Calculated properties

PtZn3 (I4/mmm, tetragonal) was studied in DFT (r2SCAN), where its density of states N(E) averaged over approximately E_F ± 0.2 eV equals 0.216 states/eV per atom, its mean carrier speed at the Fermi energy equals 10.07 10⁵ m/s, its directionally averaged bare plasma frequency equals 6.806 eV, its basal-plane Drude plasma energy ħω_p equals 7.452 eV, its Drude plasma energy ħω_p along the c axis equals 5.284 eV and its direction-averaged ρλ equals 11.60 10⁻¹⁶ Ω m².
Ag4BaGe2Si2Sr (Amm2, orthorhombic) (+1.5% (001) biaxial strain) was studied in hybrid DFT (HSE06), where its density of states N(E) averaged over approximately E_F ± 0.2 eV equals 0.291 states/eV per atom, its strain energy E_s equals 3.071 meV atom⁻¹ and its direction-averaged in-plane stress σ_ip (positive for tension) equals 1.471 GPa.
Within optB88-vdW, CuMoNbTi (F-43m, cubic) ((001) plane strained biaxially by +1%, remaining dimensions unchanged) is found to have a density of states N(E) averaged over approximately E_F ± 0.2 eV of 0.999 states/eV per atom, a mean carrier speed at the Fermi energy of 3.361 10⁵ m/s, a strain energy E_s of 3.493 meV atom⁻¹ and a direction-averaged in-plane stress σ_ip (positive for tension) of 3.465 GPa.
B2 MnPd (Pm-3m) (+2% biaxial strain in the (110) plane, other dimensions held) was studied in DFT (LDA) (remark: not the ground state), where its density of states N(E) averaged over approximately E_F ± 0.2 eV equals 0.665 states/eV per atom, its spin polarisation near the Fermi level equals -60.36 %, its largest local spin magnetic moment μ_spin equals 3.737 μ_B, its strain energy E_s equals 12.81 meV atom⁻¹ and its direction-averaged in-plane stress σ_ip (positive for tension) equals 6.969 GPa. Measurements on unstrained MnPd (CuAuI type, P4/mmm) find an ordered moment of 4.4 μB (for Mn, 298 K, neutron diffraction).
Within DFT (PBEsol), Ge4TaV (C2/m, monoclinic) (under 20 GPa) is found to have a density of states N(E) averaged over approximately E_F ± 0.2 eV of 0.306 states/eV per atom.
AuCu3 (Pmm2, orthorhombic) was studied in DFT (PBEsol), where its density of states N(E) averaged over approximately E_F ± 0.2 eV equals 0.310 states/eV per atom, its mean carrier speed at the Fermi energy equals 8.466 10⁵ m/s, its directionally averaged bare plasma frequency equals 7.699 eV and its direction-averaged ρλ equals 8.383 10⁻¹⁶ Ω m².
Ag3Zn4 (I4/mmm, tetragonal) was studied in HISS, where its density of states N(E) averaged over approximately E_F ± 0.2 eV equals 0.203 states/eV per atom.
Ca2PtAuP2 (P-6m2) (+4.5% biaxial strain in the (001) plane, other dimensions held) was studied in LAK, where its density of states N(E) averaged over approximately E_F ± 0.2 eV equals 0.240 states/eV per atom.
Within vdW-DF-cx, BaPtZn (P6_3/mmc, hexagonal) (ε_[11-20] = -1%, uniaxial) is found to have a density of states N(E) averaged over approximately E_F ± 0.2 eV of 0.446 states/eV per atom.
CuSn4 (Ccce, orthorhombic) was studied in vdW-DF3-opt1, where its density of states N(E) averaged over approximately E_F ± 0.2 eV equals 0.436 states/eV per atom.
Mg2ScSn (P4/mmm) (+1.2% biaxial strain in the (001) plane) was studied in DFT (r2SCAN), where its density of states N(E) averaged over approximately E_F ± 0.2 eV equals 0.359 states/eV per atom, its mean carrier speed at the Fermi energy equals 6.700 10⁵ m/s, its strain energy E_s equals 2.789 meV atom⁻¹ and its direction-averaged in-plane stress σ_ip (positive for tension) equals 1.678 GPa.
Within MS-PBEl, CaPd2Ti (P4/mmm, tetragonal) (lattice fixed to that of CaTiNi2) is found to have a density of states N(E) averaged over approximately E_F ± 0.2 eV of 0.710 states/eV per atom.
cubic perovskite BaMoO3 (Pm-3m, cubic) was studied in SG4, where its density of states N(E) averaged over approximately E_F ± 0.2 eV equals 0.365 states/eV per atom.
CoMgMnNi (F-43m, cubic) was studied in MS-PBEl, where its density of states N(E) averaged over approximately E_F ± 0.2 eV equals 0.772 states/eV per atom, its mean carrier speed at the Fermi energy equals 2.418 10⁵ m/s, its spin polarisation near the Fermi level equals -18.70 % and its largest local spin magnetic moment μ_spin equals 3.335 μ_B.
C2N2TaW3 (P3m1, trigonal) was studied in rev-vdW-DF2, where its density of states N(E) averaged over approximately E_F ± 0.2 eV equals 0.311 states/eV per atom.
CdSiSr (P6_3/mmc, hexagonal) (lattice fixed to that of SrAgSi) was studied in optB86b-vdW, where its density of states N(E) averaged over approximately E_F ± 0.2 eV equals 0.306 states/eV per atom.